DFT results

compound; system; method; remark; result
BPSG (Si28B6P4O75 model, Si:B:P = 14:3:2); reaction B-O + HBr → B-Br + H-O of one molecule with one B-O bond, in the pre-reaction complex at a representative 1.36 Å B–O bond, attacked B coordinated by 3 O, leaving O by 1 B and 1 Si at 137° to the bond; r²SCAN+rVV10; the glass is a bond-switching model; "Bader charge of the attacked B 2.44 e; Bader charge of the leaving O -1.62 e; Bader charge of the molecule's Br -0.20 e; Bader charge of the transferred H 0.22 e"
borosilicate glass with a 4:15 molar ratio of boron to silicon (model composition Si30B8O72); reaction B-O + H2 → B-H + H-O of one molecule with one B-O bond, in the pre-reaction complex at a representative 1.36 Å B–O bond, attacked B coordinated by 3 O, leaving O by 1 B and 1 Si at 125° to the bond; r²SCAN+rVV10; the glass is a bond-switching model; "Bader charge of the attacked B 2.42 e; Bader charge of the leaving O -1.61 e; Bader charge of the molecule's attacking H 0.00 e; Bader charge of the transferred H 0.00 e"
amorphous sp² network of BN; reaction B-N + HCl → B-Cl + H-N of one molecule with one B-N bond, at one 1.45 Å B–N bond chosen for a low-energy transition state, attacked B bonded to 3 N, leaving N bonded to 3 B at 112° and 115° to that bond, before the molecule arrives; r²SCAN+rVV10; the glass is a bond-switching model; "Bader charge of the attacked B 2.26 e; Bader charge of the leaving N -2.27 e"